DFT results

* monoclinic PtSnZr2S8 (C2/c): PBE ΔEf -0.90 eV/atom
* trigonal Cu2Co3 (P3m1), +2% isotropic strain within the (0001) plane: r²SCAN electronic DOS in a window of about ±0.2 eV centered on the Fermi energy 0.633 states/eV per atom, spin polarization around the Fermi energy -55.14 %, maximum local spin moment 1.970 Bohr magnetons